First-principles data

Crystal  Symmetry  System  Functional  Remark  Result
carbon dioxide  P4_2/mnm  at 4 GPa  DFT (LDA)  doubtful  direction-averaged hole mass mh (harmonic mean) 1.732 m0
InGa7Se7S  P3m1  at 6 GPa  DFT (LDA)  -  direction-averaged hole mass mh (harmonic mean) 0.204 m0
BaCdH4F8  F222  on the lattice of SrCdH4F8  DFT (r2SCAN)  doubtful  direction-averaged hole mass mh (harmonic mean) 3.580 m0
C4H9N5  C2/c  -0.5% biaxial strain in the (001) plane  rVV10  doubtful  direction-averaged hole mass mh (harmonic mean) 3.980 m0
InAl2As3  Cc  -  HLE16  -  direction-averaged hole mass mh (harmonic mean) 0.230 m0; median of the optical transition energies 4.592 eV
LiAg2TaSe4  I-4  -3% uniaxial strain along [100]  DFT-PBEsol  doubtful  direction-averaged hole mass mh (harmonic mean) 1.292 m0
ZrGe4SiN8  I-4  -  DFT (r2SCAN)  doubtful  direction-averaged hole mass mh (harmonic mean) 2.740 m0
LaYAl2O6  Imm2  at 12 GPa  vdW-DF-cx  doubtful  direction-averaged hole mass mh (harmonic mean) 1.033 m0